Simulation summary

compound & space group & system & theory & remark & result \\
\hline
K$_{2}$PrSbS$_{4}$ & P2/c & - & DFT-HSE06 & 4f levels left out & calculated lowest direct bandgap 2.54 eV; bandgap calculated with spin–orbit coupling (SOC) 1.80 eV \\
Dy7ScMo6O30 & R-3 & no spin & r2SCAN+U & 4f levels left out & calculated lowest direct bandgap 2.67 eV \\
platinum(II) iodide & R$\bar{3}$ & - & DFT-HSE06 & - & calculated lowest direct bandgap 2.06 eV \\
SbAsS3 & Pnma & - & r2SCAN+rVV10 & - & calculated lowest direct bandgap 0.88 eV \\
MgCd$_{2}$ZnO$_{4}$ & Imma & - & DFT-HSE06 & - & calculated lowest direct bandgap 1.92 eV \\
PdVB5P6O26 & P2 & - & DFT-HSE06 & - & calculated lowest direct bandgap 2.01 eV \\
K6NaGeVO8 & P21 & - & DFT-HSE06 & - & calculated lowest direct bandgap 4.61 eV; volumetric mass density 2.63 g/cc; energy relative to competing phases 27 meV atom⁻¹ \\
Hf$_{2}$TeO$_{6}$ & P$\bar{3}$1m & - & DFT-HSE06 & - & calculated lowest direct bandgap 3.25 eV \\